First-principles data

Within r2SCAN molecular dynamics, the recoil ejection of Hf from the surface of initially bare amorphous HfO2, then modified (O replaced by 2 Br: 0.8 per nm²) (kick along the outward normal to the Hf atom, which has 5 Hf-O and 1 Hf-Br bonds to the surface and lies 1.65 Å below the highest atom, 1.19 nm² cell at 0 K, one trajectory after a recoil of 19.2 eV, the departing fragment being the kicked atoms with any ligands that hung on them, less any that have broken away) (remark: a learned potential made the glass) is found to have a restoring force on the departing fragment at 13.1 fs of 5.76 eV/Å, a restoring force on the departing fragment at 23.93 fs of 5.32 eV/Å, a restoring force on the departing fragment at 38.11 fs of 4.36 eV/Å, a restoring force on the departing fragment at 50.96 fs of 2.52 eV/Å, a restoring force on the departing fragment at 67.31 fs of 4.78 eV/Å and a restoring force on the departing fragment at 85.09 fs of 9.00 eV/Å.